[transition-state theory on PBEsol] a single Ir adatom at an A step (with a square microfacet), with Mn in every second site of its edge, of Ir(111) (remark: the same calculation in r2SCAN+rVV10 missed its lab check on barriers; the adatom is metastable, as it's lower once it enters or rearranges the surface; the added element's arrangement is assumed; the prefactor is assumed, and may be tenfold off; only a scale, as the barrier is under 3 kT): kex,down per path (T = 250 °C) = 3.3e+11 s⁻¹, kex,down per path (T = 400 °C) = 5.3e+11 s⁻¹
[transition-state theory on r2SCAN+rVV10 with PBEsol's prefactor] a single Al adatom at an A step (with a square microfacet) of Pt(111) (remark: this method missed its lab check on barriers; the slab's magnetism may be an artefact; the prefactor is assumed, and may be tenfold off): kex,down per path (T = 25 °C) = 3.1e+08 s⁻¹, kex,down per path (T = 100 °C) = 2.1e+09 s⁻¹, kex,down per path (T = 250 °C) = 1.9e+10 s⁻¹, kex,down per path (T = 400 °C) = 6.4e+10 s⁻¹
[transition-state theory on r2SCAN+rVV10 with PBEsol's prefactor] a single Ru adatom at a B step (with a triangular microfacet), with Zn in every third site of its edge, of Ru(0001) (remark: this method missed its lab check on barriers; the program warned about an electronic state; functionals disagree on its spin; the slab's magnetism may be an artefact; the added element's arrangement is assumed; the prefactor is assumed, and may be tenfold off): kex,down per path (T = 25 °C) = 1.9e+09 s⁻¹, kex,down per path (T = 100 °C) = 8.6e+09 s⁻¹, kex,down per path (T = 250 °C) = 4.8e+10 s⁻¹, kex,down per path (T = 400 °C) = 1.2e+11 s⁻¹
[transition-state theory on r2SCAN+rVV10] single Mo adatom at an W-substituted close-packed step of Mo(110), with every second edge atom replaced by W (remark: this method missed its lab check on barriers; the slab's magnetism may be an artefact; the added element's arrangement is assumed; the prefactor is assumed, and may be tenfold off): kex,down per path (T = 25 °C) = 0.034 s⁻¹, kex,down per path (T = 100 °C) = 20 s⁻¹, kex,down per path (T = 250 °C) = 29000 s⁻¹, kex,down per path (T = 400 °C) = 1.6e+06 s⁻¹
[transition-state theory on r2SCAN+rVV10] single Cu adatom at an A-type step on Cu(111) with Sn in every other edge site (remark: this method missed its lab check on barriers; the adatom is metastable, as it's lower once it enters or rearranges the surface; the added element's arrangement is assumed; the prefactor is assumed, and may be tenfold off; only a scale, as the barrier is under 3 kT): kex,down per path (T = 400 °C) = 1.1e+11 s⁻¹
[transition-state theory on RPBE] single Cu adatom at an A step (with a square microfacet) of fcc Co(111) (remark: the same calculation in r2SCAN+rVV10 missed its lab check on barriers; the prefactor is assumed, and may be tenfold off): kex,down per path (T = 25 °C) = 920 s⁻¹, kex,down per path (T = 100 °C) = 67000 s⁻¹, kex,down per path (T = 250 °C) = 8.7e+06 s⁻¹, kex,down per path (T = 400 °C) = 1.3e+08 s⁻¹
[transition-state theory on RPBE with PBEsol's prefactor] Ru/Rh(100), single adatom at a close-packed step (remark: the same calculation in r2SCAN+rVV10 missed its lab check on barriers; functionals disagree on its spin; the prefactor is assumed, and may be tenfold off): kex,down per path (T = 25 °C) = 0.13 s⁻¹, kex,down per path (T = 100 °C) = 62 s⁻¹, kex,down per path (T = 250 °C) = 71000 s⁻¹, kex,down per path (T = 400 °C) = 3.5e+06 s⁻¹
[transition-state theory on r2SCAN+rVV10 with RPBE's prefactor] a single Ru adatom at a B step (with a triangular microfacet) of Ni(111) (remark: this method missed its lab check on barriers; the adatom is metastable, as it's lower once it enters or rearranges the surface; the prefactor is assumed, and may be tenfold off; only a scale, as the barrier is under 3 kT): kex,down per path (T = 25 °C) = 1.3e+12 s⁻¹, kex,down per path (T = 100 °C) = 1.4e+12 s⁻¹, kex,down per path (T = 250 °C) = 1.6e+12 s⁻¹, kex,down per path (T = 400 °C) = 1.7e+12 s⁻¹
[transition-state theory on r2SCAN+rVV10] single Al adatom at an Si-substituted B-type step of Al(111), with every second edge atom replaced by Si (remark: this method missed its lab check on barriers; the added element's arrangement is assumed; the prefactor is assumed, and may be tenfold off; only a scale, as the barrier is under 3 kT): kex,down per path (T = 100 °C) = 2.8e+11 s⁻¹, kex,down per path (T = 250 °C) = 6.1e+11 s⁻¹, kex,down per path (T = 400 °C) = 9.3e+11 s⁻¹
[transition-state theory on RPBE with r2SCAN+rVV10's prefactor] Mo/W(110), single adatom at a close-packed step (remark: the same calculation in r2SCAN+rVV10 missed its lab check on barriers; the prefactor is assumed, and may be tenfold off): kex,down per path (T = 25 °C) = 1.5e-10 s⁻¹, kex,down per path (T = 100 °C) = 4.1e-06 s⁻¹, kex,down per path (T = 250 °C) = 0.48 s⁻¹, kex,down per path (T = 400 °C) = 310 s⁻¹